Calculated properties

Compound & Symmetry & System & Theory & Remark & Result \\
\hline
clean Ru(0001) surface & - & HfCl4 adsorbed on a full inhibitor layer of 2,2,6,6-tetramethyl-3,5-heptanedione (enol) (bound by Hthd → C11H19O2* + ½ H2; 1.9 per nm²), less one molecule per cell,, simulation cell cross-section 1.57 nm² & transition-state theory on optB88-vdW//r²SCAN+rVV10 & not checked against measurements; with estimated vibrations & Arrhenius activation energy of molecular desorption (250 °C) 2.55 eV; log10 of the rate constant of molecular desorption in s⁻¹ (150 °C) -12.8; log10 of the rate constant of molecular desorption in s⁻¹ (250 °C) -7.0; log10 of the rate constant of molecular desorption in s⁻¹ (350 °C) -3.0 \\
zincblende GaP & - & W atom occupying a Ga lattice site, charge state +1, 2 unpaired electrons, free-carrier scattering neglected & PBEsol (partly with r²SCAN force constants) + T-matrix and Boltzmann transport & the same calculation in r2SCAN missed its lab check on dopants that give free carriers; the defect's scattering is probably a little low; leaves out scattering by the defect's spin or reorientation; from a small supercell, whose images affect the defect strongly & threshold defect concentration (lowering the lattice thermal conductivity at 300 K by 10%) 1.8e+18 cm⁻³; threshold defect concentration (lowering the lattice thermal conductivity at 300 K by 50%) 3.5e+19 cm⁻³ \\
α-cristobalite SiO2(101) with 4.9 single silanols per nm² & - & O atom (in C9H17HfN2O3; bonded to H and O; donating an H bond to O) of the adsorbed product of the step O-Hf(C5H5)(NMe2)2* + O3 → O-Hf(C5H5)(NMe2)(NMeCH2-OOOH)* (earlier: HfCp(NMe2)3 binds at O-H and loses NMe2 as HNMe2), coverage 0.61 per nm² & HSE06 ΔSCF on r²SCAN+rVV10 geometries & its lab check passed, but had no case like this; the product may have lower forms; less sure, as electrons probably drifted into a level that the hole pulls down & core-level O 1s binding energy (from the vacuum level of the adsorbate-free surface, calibrated to one measured line) 539.25 eV; core-level O 1s binding-energy shift (relative to the substrate's own line) 1.29 eV \\
monoclinic HfO2 & P21/c & N on O's site, on the O site with 3 Hf neighbours at a mean 2.08 Å, net spin 0 μB at charge +1 and 1 μB at charge 0 & DD-r²SCAN & one charge is never the lowest (negative U); a lower electronic state was found; the host also self-traps holes; such values missed their lab check & vertical photoionization energy (hole release from charge +1) 6.27 eV \\
the reaction CH3C(O)CHC(CH2)O* → CH3CCHC(CH2)O* + O* on Co/Si-terminated CoSi(100) & - & - & harmonic transition-state theory on rev-vdW-DF2 & this method missed its lab check on barriers & log10 of the forward rate constant in s⁻¹ (200 °C) -0.7; log10 of the forward rate constant in s⁻¹ (300 °C) 1.7; log10 of the forward rate constant in s⁻¹ (400 °C) 3.4; log10 of the backward rate constant in s⁻¹ (300 °C, per site at unit coverages) 2.0 \\
β-Si$_{3}$N$_{4}$(0001) slab with 6.0 NH$_{2}$ and 6.0 NH surface sites per nm² & - & reaction N-H* + AlMe2(OiPr) → N-AlMe2* + iPrOH (first ligand exchange), slab area 1.50 nm² per cell & transition-state theory on r²SCAN+rVV10 & this method missed its lab check on barriers; the products lie above the transition state & log10 of the rate constant of crossing the barrier in s⁻¹ (from the adsorbed state, 100 °C) -1.1; log10 of the rate constant of crossing the barrier in s⁻¹ (from the adsorbed state, 200 °C) 1.8; log10 of the rate constant of crossing the barrier in s⁻¹ (from the adsorbed state, 300 °C) 3.7; log10 of the rate constant of crossing the barrier in s⁻¹ (from the adsorbed state, 400 °C) 5.1 \\
bare Pt(111) & - & MoO2Cl2 adsorbed on a full inhibitor layer of bis(dimethylamino)dimethylsilane (bound by SiMe2(NMe2)2 → SiC6H17N2* + ½ H2; 1.2 per nm²), less one molecule per cell,, 1.67 nm² cell, gas at 10 Pa & transition-state theory on rev-vdW-DF2//r²SCAN+rVV10 & not checked against measurements; with estimated vibrations & log10 of the equilibrium fractional coverage by the intact molecule, ignoring reactions (400 °C) -5.6 \\
Au & Fm-3m, #225 & decohesion between adjacent (100) planes, cleaved between atomic layers spaced 2.06 Å apart & DFT (r2SCAN) & - & rigid separation energy (at a rigid opening of 0.15 Å) 0.070 J/m²; rigid separation energy (at a rigid opening of 0.3 Å) 0.234 J/m²; rigid separation energy (at a rigid opening of 0.45 Å) 0.441 J/m²; rigid separation energy (at a rigid opening of 0.53 Å) 0.558 J/m²; rigid separation energy (at a rigid opening of 0.6 Å) 0.660 J/m²; rigid separation energy (at a rigid opening of 0.8 Å) 0.938 J/m² \\